Computed values

| compound | method | remark | result |
|---|---|---|---|
| SiBrCl3 adsorbed on Si-terminated HfSi(210) (axes b < c < a) | rev-vdW-DF2 | - | ZPE change on adsorption 0.01 eV; net Bader charge of the adsorbate -0.12 e; ΔΦ (after minus before adsorption) at one adsorbate per 1.07 nm² -0.37 eV; highest unscaled harmonic adsorbate frequency ω_max 584 cm⁻¹ |
| MoOF on Mo(321) | rev-vdW-DF2 | - | ZPE change on adsorption 0.04 eV; net Bader charge of the adsorbate -1.15 e; ΔΦ (after minus before adsorption) at one adsorbate per 1.11 nm² 0.06 eV; highest unscaled harmonic adsorbate frequency ω_max 537 cm⁻¹ |
| C2H2(ads) on IrSi(011) (b < a < c setting) with outermost Si layer | rev-vdW-DF2 | - | ZPE change on adsorption 0.12 eV; net Bader charge of the adsorbate -1.34 e; ΔΦ (after minus before adsorption) at one adsorbate per 1.57 nm² -0.12 eV; highest unscaled harmonic adsorbate frequency ω_max 3005 cm⁻¹ |
| Cu(111)-adsorbed SiH3OCH(CH2N(CH3)2)(CH3) | rev-vdW-DF2 | some starts fell apart, so it may be short-lived | ZPE change on adsorption -0.05 eV; net Bader charge of the adsorbate 0.08 e; ΔΦ (after minus before adsorption) at one adsorbate per 0.9 nm² -0.21 eV; highest unscaled harmonic adsorbate frequency ω_max 3039 cm⁻¹ |
| CH3CCH adsorbed on TiN(100) exposing both N and Ti atoms | rev-vdW-DF2 | - | ZPE change on adsorption 0.06 eV; net Bader charge of the adsorbate -0.25 e; ΔΦ (after minus before adsorption) at one adsorbate per 1.07 nm² 0.07 eV; highest unscaled harmonic adsorbate frequency ω_max 2952 cm⁻¹ |
| C2H4 adsorbed on RhAl(110) exposing both Al and Rh atoms | rev-vdW-DF2 | - | ZPE change on adsorption 0.06 eV; net Bader charge of the adsorbate -0.17 e; ΔΦ (after minus before adsorption) at one adsorbate per 1.01 nm² -0.44 eV; highest unscaled harmonic adsorbate frequency ω_max 3090 cm⁻¹ |
| O2 adsorbed on Si-terminated MnP-type RhSi(011) (axes b < a < c) | rev-vdW-DF2 | - | ZPE change on adsorption 0.03 eV; net Bader charge of the adsorbate -1.63 e; ΔΦ (after minus before adsorption) at one adsorbate per 1.58 nm² 0.48 eV; highest unscaled harmonic adsorbate frequency ω_max 576 cm⁻¹ |
| AlHI2 adsorbed on θ-CuAl2(001) with Al termination | rev-vdW-DF2 | - | ZPE change on adsorption 0.04 eV; net Bader charge of the adsorbate -1.18 e; ΔΦ (after minus before adsorption) at one adsorbate per 1.46 nm² 0.20 eV; highest unscaled harmonic adsorbate frequency ω_max 1303 cm⁻¹ |
| Al(MeCp)(CH3)2 adsorbed on Al/Sc-terminated Al3Sc(111) | rev-vdW-DF2 | some starts fell apart, so it may be short-lived | ZPE change on adsorption -0.03 eV; net Bader charge of the adsorbate -0.60 e; ΔΦ (after minus before adsorption) at one adsorbate per 1.16 nm² -0.41 eV; highest unscaled harmonic adsorbate frequency ω_max 3131 cm⁻¹ |
| SiO adsorbed on the Si-terminated CoSi2(111) surface | rev-vdW-DF2 | - | ZPE change on adsorption 0.05 eV; net Bader charge of the adsorbate -0.65 e; ΔΦ (after minus before adsorption) at one adsorbate per 1.12 nm² 0.11 eV; highest unscaled harmonic adsorbate frequency ω_max 697 cm⁻¹ |
| CH3C(CH2)OH adsorbed on Ru/Si-terminated CsCl-type RuSi(110) | rev-vdW-DF2 | - | ZPE change on adsorption 0.03 eV; net Bader charge of the adsorbate 0.11 e; ΔΦ (after minus before adsorption) at one adsorbate per 0.97 nm² -0.80 eV; highest unscaled harmonic adsorbate frequency ω_max 3409 cm⁻¹ |
| CF3CHO on Ir(111) | rev-vdW-DF2 | - | ZPE change on adsorption 0.04 eV; net Bader charge of the adsorbate -0.60 e; ΔΦ (after minus before adsorption) at one adsorbate per 1.03 nm² 0.16 eV; highest unscaled harmonic adsorbate frequency ω_max 2931 cm⁻¹ |